First-principles data

Calculations on titanium atom replacing aluminum at the Σ3 [1$\bar{1}$0](112) symmetric tilt grain boundary in IrAl of CsCl type (most energetically favourable site, 1 impurity atom per 0.88 nm²) with r2SCAN yield a solute-to-nearest-Ir distance for the Ti solute of 2.55 Å, a solute-to-nearest-Al distance for the Ti solute of 3.02 Å, a net atomic charge of the Ti solute (Bader) of 1.62 e and an atomic volume of the Ti solute (Voronoi) of 14.4 Å3.